DFT results

## 2H-aluminum nitride
DFT-HSE06 results
remark: doubtful: it includes the strain energy of another functional's geometry
formation energy: -1.6 eV/atom
measured: formation enthalpy -318 kJ/mol (hexagonal, 298 K)

## Hf2WTiSi4 (Pmm2)
MACE-MPA-0 (machine-learned potential) results
remark: doubtful: it relaxed to a cell whose proportions differ from the given one's by over 8%
formation energy: -0.3 eV/atom

## AlLaAg₂ (R-3m)
DFT-r2SCAN results
formation energy: -0.3 eV/atom

## RuAl₇ (P4/mmm)
PET-OMAD-S (machine-learned potential) results
formation energy: -0.2 eV/atom

## Na₂CdPbS₂Se₂ (Fmm2)
AM05 results
formation energy: -0.6 eV/atom

## PbZn₃TeSe₂S (Pm)
DFT-HSE06 results
formation energy: -0.7 eV/atom

## BaSrN₂Cl (P-1)
DFT-r2SCAN results
formation energy: -1.4 eV/atom

## W₂MoNi (P4/mmm)
DFT-r2SCAN results
formation energy: 0.2 eV/atom

## Ti₂PtCuAl₂ (P-6m2)
DFT-r2SCAN results
formation energy: -0.6 eV/atom

## AlFBrI (R3m)
SevenNet-l3i5+D3(BJ) (machine-learned potential) results
formation energy: -1.3 eV/atom

## Li₆AsBi (P-6m2)
DFT-r2SCAN results
formation energy: -0.7 eV/atom

## Hf₃TiCN₃ (Amm2)
vdW-DF3-opt1 results
remark: doubtful: it includes the strain energy of another functional's geometry
formation energy: -1.8 eV/atom